* inward diffusion of Cl at the Si-terminated (021) facet of C49-TiSi₂, axes a < c < b, 1.2 Cl atoms/nm², from its most stable site on the surface to that up to 2.37 Å deep: rev-vdW-DF2 (remark: not checked against measurements; the real surface would probably be partly covered by its own adatoms; the saddle leads to a state with a displaced host atom) overall barrier (without zero-point energy) 6.52 eV, zero-point correction to the barrier 0.01 eV, rate prefactor (300 °C) 1.5e+12 s⁻¹
* α-cristobalite SiO₂(101) at a hydroxyl coverage of 4.9 nm⁻² (one OH per silanol Si), reaction O-Zr(NEtMe)3* → O-Zr(NEtMe)(NMeCHMe)* + HNEtMe (hydrogen transfer between ligands; following O-H* + Zr(NEtMe)4 → O-Zr(NEtMe)3* + HNEtMe; the grafted Zr is bonded to one O and one OH of the surface), simulation box cross-sectional area: 1.63 nm2: HSE06-D3(BJ)//r2SCAN+rVV10 (remark: not checked against measurements) activation barrier 1.34 eV